{"compound": "hydrolytic cleavage of the silicon–oxygen bond of the SiO2 model compound SiF3-OSi(OH)3 by H3O⁺ in aqueous acid", "system": "1 explicit waters beyond the reactants, c(etchant) = 1 mol/L, associative", "method": "r²SCAN-D4/SMD//B3LYP-D4", "remark": "this method missed its lab check; with so few waters the separated reactants lie too high, so the etchant seems too reactive", "Gibbs energy of the reactant complex relative to the separated reactants (25 °C) [kJ/mol]": 27.5, "Gibbs energy of the first transition state relative to the separated reactants (Si-O forms, 25 °C) [kJ/mol]": 60.9, "Gibbs energy of the first intermediate relative to the separated reactants (adduct, 25 °C) [kJ/mol]": 58.6, "Gibbs energy of the second transition state relative to the separated reactants (2 H transfers, 25 °C) [kJ/mol]": 101.5, "Gibbs energy of the second intermediate relative to the separated reactants (adduct, 25 °C) [kJ/mol]": 76.6, "Gibbs energy of the third transition state relative to the separated reactants (Si-O breaks, 25 °C) [kJ/mol]": 77.2}
{"compound": "Ge–H bond cleavage in the germanium cluster model Ge(GeH3)3-H by NH2O⁻ in aqueous solution", "system": "direct reaction in 1 M etchant without forming an adduct, 3 extra explicit solvent waters", "method": "r²SCAN-D4/SMD//B3LYP-D4", "remark": "this method missed its lab check", "Gibbs energy of the reactant complex relative to the separated reactants (25 °C) [kJ/mol]": 24.6, "Gibbs energy of the transition state relative to the separated reactants (Ge-O forms, Ge-H breaks and H transfer, 25 °C) [kJ/mol]": 111.9, "Gibbs energy of the product complex relative to the separated reactants (25 °C) [kJ/mol]": 33.9}
{"compound": "reaction SiH(NH2)2-SiH3 + HF in water that cleaves the Si-Si bond (cluster model of Si-rich nitride)", "system": "associative pathway, 3 additional explicit waters, etchant concentration 1 mol/L", "method": "PBE0-D3(BJ)/SMD//B3LYP-D4", "remark": "this method missed its lab check", "Gibbs energy of the reactant complex relative to the separated reactants (25 °C) [kJ/mol]": 2.1, "Gibbs energy of the first transition state relative to the separated reactants (Si-F forms, 25 °C) [kJ/mol]": 12.2, "Gibbs energy of the first intermediate relative to the separated reactants (adduct, 25 °C) [kJ/mol]": -41.4, "Gibbs energy of the second intermediate relative to the separated reactants (adduct, 25 °C) [kJ/mol]": 4.9, "Gibbs energy of the third transition state relative to the separated reactants (Si-O forms, 25 °C) [kJ/mol]": 16.6, "Gibbs energy of the third intermediate relative to the separated reactants (adduct, 25 °C) [kJ/mol]": -59.1}
{"compound": "the aqueous cleavage of the Si-O bond of Si(OSiH3)3-OH (a cluster model of SiO2) by water (helped by NH3)", "system": "3 further explicit waters, etchant at 1 mol/L, associative path", "method": "PBE0-D3(BJ)/SMD//B3LYP-D4", "remark": "this method missed its lab check", "Gibbs energy of the reactant complex relative to the separated reactants (25 °C) [kJ/mol]": 0.2, "Gibbs energy of the first transition state relative to the separated reactants (Si-O forms, 25 °C) [kJ/mol]": 64.8, "Gibbs energy of the first intermediate relative to the separated reactants (adduct, 25 °C) [kJ/mol]": 47.2, "Gibbs energy of the second intermediate relative to the separated reactants (adduct, 25 °C) [kJ/mol]": 35.4, "Gibbs energy of the third transition state relative to the separated reactants (H transfer, 25 °C) [kJ/mol]": 54.6, "Gibbs energy of the fourth transition state relative to the separated reactants (Si-O breaks, 25 °C) [kJ/mol]": 62.1}
{"compound": "Ge–Ge bond cleavage in GeH(OH)2-GeH3 (Ge cluster model) by H2O, assisted by NH3, in aqueous solution", "system": "associative pathway, 3 additional explicit waters, etchant concentration 1 mol/L", "method": "PBE0-D3(BJ)/SMD//B3LYP-D4", "remark": "this method missed its lab check", "Gibbs energy of the reactant complex relative to the separated reactants (25 °C) [kJ/mol]": 15.1, "Gibbs energy of the first intermediate relative to the separated reactants (adduct, 25 °C) [kJ/mol]": 52.1, "Gibbs energy of the second transition state relative to the separated reactants (Ge-Ge breaks, 25 °C) [kJ/mol]": 96.8, "Gibbs energy of the second intermediate relative to the separated reactants (with the bond broken and a new group on the center, 25 °C) [kJ/mol]": 85.6, "Gibbs energy of the third transition state relative to the separated reactants (H transfer, 25 °C) [kJ/mol]": 98.8, "Gibbs energy of the product complex relative to the separated reactants (25 °C) [kJ/mol]": 18.5}
{"compound": "In–N bond breaking in In(OH)F(H2O)-NHIn(OH)2(H2O) (InN model cluster) by H2O2(aq) with its O–O bond retained", "system": "3 additional explicit H₂O, etchant at 1 mol L⁻¹, path starting with binding of the new group at the metal center", "method": "r²SCAN-D4/SMD//B3LYP-D4", "remark": "this method missed its lab check; includes the metal's uptake of water; the metal may hold too few waters; forms with a further bridge, which can be much lower, were left out", "Gibbs energy of the reactant complex relative to the separated reactants (25 °C) [kJ/mol]": -54.2, "Gibbs energy of the first transition state relative to the separated reactants (In-O forms, 25 °C) [kJ/mol]": -38.1, "Gibbs energy of the intermediate relative to the separated reactants (with the bond whole and a new group other than water on the metal, 25 °C) [kJ/mol]": -57.6, "Gibbs energy of the second transition state relative to the separated reactants (In-N breaks and H transfer, 25 °C) [kJ/mol]": 3.2, "Gibbs energy of the product complex relative to the separated reactants (25 °C) [kJ/mol]": -49.4}
{"compound": "cleavage of the Si-H bond of Si(GeH3)3-H (a cluster model of SiGe) by F⁻ with NH4⁺ in aqueous solution", "system": "3 extra explicit H2O, [preassociated etchant] = 1 M, associative mechanism", "method": "PBE0-D3(BJ)/SMD//B3LYP-D4", "remark": "this method missed its lab check", "Gibbs energy of the reactant complex relative to the separated reactants (25 °C) [kJ/mol]": 23.2, "Gibbs energy of the first transition state relative to the separated reactants (Si-F forms, 25 °C) [kJ/mol]": 80.1, "Gibbs energy of the intermediate relative to the separated reactants (adduct, 25 °C) [kJ/mol]": 60.3, "Gibbs energy of the second transition state relative to the separated reactants (Si-H breaks and H transfer, 25 °C) [kJ/mol]": 101.6, "Gibbs energy of the product complex relative to the separated reactants (25 °C) [kJ/mol]": 13.7}
{"compound": "the aqueous cleavage of the Ga-P bond of Ga(OH)2(H2O)-PH2 (a cluster model of GaP) by H3PO4", "system": "2 further explicit waters, etchant at 1 mol/L, a path on which the metal first binds the new group", "method": "ωB97M-V/C-PCM//B3LYP-D4", "remark": "this method missed its lab check; includes the metal's uptake of water; the metal may hold too few waters", "Gibbs energy of the reactant complex relative to the separated reactants (25 °C) [kJ/mol]": -24.1, "Gibbs energy of the first transition state relative to the separated reactants (Ga-O forms, 25 °C) [kJ/mol]": 5.8, "Gibbs energy of the first intermediate relative to the separated reactants (with the bond whole and a new group other than water on the metal, 25 °C) [kJ/mol]": -53.4, "Gibbs energy of the second transition state relative to the separated reactants (2 H transfers, 25 °C) [kJ/mol]": 13.8, "Gibbs energy of the second intermediate relative to the separated reactants (with the bond whole and a new group other than water on the metal, 25 °C) [kJ/mol]": -25.5, "Gibbs energy of the product complex relative to the separated reactants (25 °C) [kJ/mol]": -27.2}
{"compound": "wet-etch cleavage of the Hf–O bond of Hf(OH)3–OAl(OH)2(H2O) (doped/mixed HfO2 cluster model) by HF(aq) with H3O⁺(aq)", "system": "3 additional explicit water molecules, 1 M preassociated etchant, incoming ligand binds to the metal first", "method": "ωB97M-V/C-PCM//B3LYP-D4", "remark": "this method missed its lab check; includes the metal's uptake of water; the metal may hold too few waters; forms with a further bridge, which can be much lower, were left out", "Gibbs energy of the reactant complex relative to the separated reactants (25 °C) [kJ/mol]": -162.4, "Gibbs energy of the first transition state relative to the separated reactants (Hf-F forms, 25 °C) [kJ/mol]": -108.0}
{"compound": "rupture of the Si–N linkage upon OH⁻ attack on Si(OH)3–NHSiH3 (a molecular model of silicon nitride) in aqueous media", "system": "associative pathway, 6 additional explicit waters, etchant concentration 1 mol/L", "method": "ωB97M-V/C-PCM//B3LYP-D4", "remark": "this method missed its lab check", "Gibbs energy of the reactant complex relative to the separated reactants (25 °C) [kJ/mol]": -20.6, "Gibbs energy of the first transition state relative to the separated reactants (Si-O forms and 2 H transfers, 25 °C) [kJ/mol]": 37.2, "Gibbs energy of the first intermediate relative to the separated reactants (adduct, 25 °C) [kJ/mol]": 13.1, "Gibbs energy of the second transition state relative to the separated reactants (2 H transfers, 25 °C) [kJ/mol]": 42.8, "Gibbs energy of the second intermediate relative to the separated reactants (adduct, 25 °C) [kJ/mol]": 22.9, "Gibbs energy of the product complex relative to the separated reactants (25 °C) [kJ/mol]": -44.2}
{"compound": "aqueous oxidation of the Ge-Ge bond of GeH-Ge at a corner of a ten-atom cage cut from germanium and capped with H, as on a (111) face (a cluster model of germanium) by H2O2", "system": "oxidation by a one-step mechanism, 1 mol dm⁻³ etchant, 3 explicit water molecules added", "method": "ωB97M-V/C-PCM//B3LYP-D4", "remark": "this method missed its lab check", "Gibbs energy of the reactant complex relative to the separated reactants (25 °C) [kJ/mol]": 46.7, "Gibbs energy of the product complex relative to the separated reactants (25 °C) [kJ/mol]": -290.9}
{"compound": "splitting of the Hf–N bond of HfF3-NHHf(OH)3 (a molecular model of the oxidised surface of hafnium nitride) on reaction with H3PO4 in water", "system": "3 additional explicit H₂O, etchant at 1 mol L⁻¹, path starting with binding of the new group at the metal center", "method": "LC-ωPBE-D3(BJ)/SMD//B3LYP-D4", "remark": "this method missed its lab check; includes the metal's uptake of water; the metal may hold too few waters; forms with a further bridge, which can be much lower, were left out", "Gibbs energy of the reactant complex relative to the separated reactants (25 °C) [kJ/mol]": -190.7, "Gibbs energy of the first transition state relative to the separated reactants (Hf-O forms, 25 °C) [kJ/mol]": -171.6, "Gibbs energy of the intermediate relative to the separated reactants (with the bond whole and a new group other than water on the metal, 25 °C) [kJ/mol]": -244.5, "Gibbs energy of the second transition state relative to the separated reactants (Hf-N breaks, 25 °C) [kJ/mol]": -172.3, "Gibbs energy of the product complex relative to the separated reactants (25 °C) [kJ/mol]": -289.5}
{"compound": "breaking of the Si-O bond in a cluster model of SiO2, Si(OH)F2-OSiH3, on reaction with OH⁻ in the aqueous phase", "system": "associative pathway, 6 additional explicit waters, etchant concentration 1 mol/L", "method": "r²SCAN-D4/SMD//B3LYP-D4", "remark": "this method missed its lab check", "Gibbs energy of the reactant complex relative to the separated reactants (25 °C) [kJ/mol]": -38.4, "Gibbs energy of the first transition state relative to the separated reactants (Si-O forms, 25 °C) [kJ/mol]": -2.0, "Gibbs energy of the first intermediate relative to the separated reactants (adduct, 25 °C) [kJ/mol]": -5.7, "Gibbs energy of the second transition state relative to the separated reactants (3 H transfers, 25 °C) [kJ/mol]": -5.2, "Gibbs energy of the second intermediate relative to the separated reactants (adduct, 25 °C) [kJ/mol]": -55.8, "Gibbs energy of the third transition state relative to the separated reactants (Si-O breaks, 25 °C) [kJ/mol]": -3.4}
{"compound": "hydrolytic cleavage of the indium–phosphorus bond of the InP model compound In(OH)2(H2O)-PH2 by H2O in an aqueous medium", "system": "hydrolyzed in pure water, 4 more waters included explicitly", "method": "ωB97M-V/SMD//B3LYP-D4", "remark": "this method missed its lab check; includes the metal's uptake of water; the metal may hold too few waters", "Gibbs energy of the reactant complex relative to the separated reactants (25 °C) [kJ/mol]": -9.7, "Gibbs energy of the intermediate relative to the separated reactants (with the bond whole and no new group other than water on the metal, 25 °C) [kJ/mol]": 28.3}
{"compound": "the aqueous cleavage of the Ge-Si bond of GeH2(SiH3)-SiH3 (a cluster model of SiGe) by water", "system": "no further explicit waters, etchant at 1 mol/L, direct path with no adduct", "method": "LC-ωPBE-D3(BJ)/SMD//B3LYP-D4", "remark": "this method missed its lab check", "Gibbs energy of the reactant complex relative to the separated reactants (25 °C) [kJ/mol]": 9.5, "Gibbs energy of the transition state relative to the separated reactants (Ge-O forms, Ge-Si breaks and H transfer, 25 °C) [kJ/mol]": 232.1, "Gibbs energy of the product complex relative to the separated reactants (25 °C) [kJ/mol]": 27.7}
{"compound": "etch reaction of SiF3-SiH3 with NH4⁺/F⁻ (silicon cluster model, Si-Si bond breaking, aqueous)", "system": "3 extra explicit H2O, [preassociated etchant] = 1 M, associative mechanism", "method": "DLPNO-CCSD(T)/CBS//B3LYP-D4 plus ωB97M-V/SMD solvation", "remark": "this method missed its lab check", "Gibbs energy of the reactant complex relative to the separated reactants (25 °C) [kJ/mol]": 34.9, "Gibbs energy of the first intermediate relative to the separated reactants (adduct, 25 °C) [kJ/mol]": -21.2, "Gibbs energy of the second transition state relative to the separated reactants (Si-O forms, 25 °C) [kJ/mol]": 8.2, "Gibbs energy of the second intermediate relative to the separated reactants (adduct, 25 °C) [kJ/mol]": 6.2, "Gibbs energy of the third transition state relative to the separated reactants (Si-Si breaks, 25 °C) [kJ/mol]": 64.3, "Gibbs energy of the third intermediate relative to the separated reactants (with the bond broken and a new group on the center, 25 °C) [kJ/mol]": 47.8}